According to PBE, Ruddlesden–Popper Na2La2Ti3O10 ((001) in-plane biaxial strain of +4.5%) has a theoretical smallest direct gap of 2.080 eV. As measured, unstrained Na2La2Ti3O10 (I4/mmm) has a band gap of 3.5 eV (powder).